First-principles data

[r2SCAN+rVV10] F/NH-terminated a-Si3N4 (4.3 F/nm², 4.3 NH/nm²), etch step (*N)2(*NH)SiF + HF(g) → (*N)2SiF2···*NH2 (HF adding across the Si-N back bond (to *NH)), at the reacting Si, whose initial neighbours F, N, N and N sit at 1.59, 1.69, 1.80 and 1.84 Å, lateral cell area 1.16 nm² (remark: one patch of a glass that a learned potential made; one site of one small amorphous model; the surface is metastable, as it has a lower form): Si-F distance at the transition state (a bond that the reaction forms) = 2.05 Å, N-H distance at the transition state (a bond that the reaction forms) = 1.26 Å, scissile F–H bond length in the transition structure = 1.18 angstrom, lower bound on the magnitude of the TS imaginary frequency = 959 1/cm
[r2SCAN ΔSCF on r2SCAN+rVV10 geometries] hydroxylated (111) surface of bixbyite-type In2O3 with a bridging OH coverage of 3.4 nm⁻², surface In atom (bonded to 5 O; 1.5 Å below the adsorbate-free surface's top heavy atom) beside the adsorbed product of the step O-H* + GaMe3 → O-GaMe2* + CH4, areal coverage of 0.56 per square nanometer (remark: its lab check passed, but had no case like this; the product may have lower forms): In 3d5/2 relative binding energy (substrate line set to zero) = 0.51 eV, initial-state contribution to the In 3d5/2 core-level shift relative to the substrate peak = 0.46 eV, final-state term of ΔE_B(In 3d5/2) relative to the substrate peak = 0.05 eV